Calculated properties

freestanding HfO2 membrane with (111) faces and 6 cation layers, derived from the polar oIII polymorph (Pca2_1), polar axis c, with 1 × (OH⁻ added on the positive face and H⁺ added on the negative face), doped with 2 La for Hf and 1 O vacancy per 45 Å² cell, dopants in the middle layers / LDA on r2SCAN+rVV10 geometries (remark: not checked against measurements) / La solution energy with hexagonal La2O3 as reactant and monoclinic HfO2 as product: 0.273 eV per La
freestanding Hf0.5Zr0.5O2 membrane with (111) faces and 6 cation layers, derived from the polar oIII polymorph (Pca2_1), polar axis c, Hf and Zr in alternate planes, with 1 × (OH⁻ added on the positive face and H⁺ added on the negative face), doped with 2 La for Hf and 1 O vacancy per 45 Å² cell, dopants in the outermost cation layer at the polarization's positive face / r2SCAN on r2SCAN+rVV10 geometries (remark: not checked against measurements) / La solution energy with hexagonal La2O3 as reactant and monoclinic HfO2 as product: -1.029 eV per La
free-standing ZrO2 slab (parent phase: monoclinic P21/c, orientation: (-111), cation layers: 6), with 2 H2O taken up on each face, doped with 2 La for Zr and 1 O vacancy per 44 Å² cell, dopants in the second cation layer / r2SCAN+rVV10 (remark: not checked against measurements) / La solution energy with hexagonal La2O3 as reactant and monoclinic ZrO2 as product: 0.710 eV per La